formula & space group & system & theory & remark & result \\
\hline
4H-SiC & P63mc & interstitial Ta, in its lowest form at each charge & DD-r2SCAN & not checked against measurements & lowest principal value of the elastic dipole (positive if it expands the crystal) (charge +2, Fermi level at the valence band top) 24.6 eV; middle principal value of the elastic dipole (positive if it expands the crystal) (charge +2, Fermi level at the valence band top) 27.4 eV; highest principal value of the elastic dipole (positive if it expands the crystal) (charge +2, Fermi level at the valence band top) 27.8 eV \\
ferroelectric orthorhombic hafnium oxide & - & interstitial vanadium atom, minimum-energy geometry along the jump path & HSE06 hybrid DFT & depends on the cell's size; the supercell may bias an open shell's anisotropy; not checked against measurements & lowest principal value of the elastic dipole (positive if it expands the crystal) (charge +2, Fermi level at the valence band top) 17.7 eV; middle principal value of the elastic dipole (positive if it expands the crystal) (charge +2, Fermi level at the valence band top) 21.2 eV; highest principal value of the elastic dipole (positive if it expands the crystal) (charge +2, Fermi level at the valence band top) 37.9 eV \\
aluminum nitride (AlN) & - & O substituting for N, minimum-energy configuration at every charge state & HSE06 hybrid DFT & not checked against measurements & lowest principal value of the elastic dipole (positive if it expands the crystal) (charge -1, Fermi level at the valence band top) 2.1 eV; middle principal value of the elastic dipole (positive if it expands the crystal) (charge -1, Fermi level at the valence band top) 6.6 eV; highest principal value of the elastic dipole (positive if it expands the crystal) (charge -1, Fermi level at the valence band top) 12.5 eV \\
silicon (Si) & - & interstitial C atom complexed with an interstitial O atom, minimum-energy configuration at every charge state & HSE06 hybrid DFT & - & lowest principal value of the elastic dipole (positive if it expands the crystal) (charge 0) -1.4 eV; middle principal value of the elastic dipole (positive if it expands the crystal) (charge 0) 6.2 eV; highest principal value of the elastic dipole (positive if it expands the crystal) (charge 0) 23.5 eV \\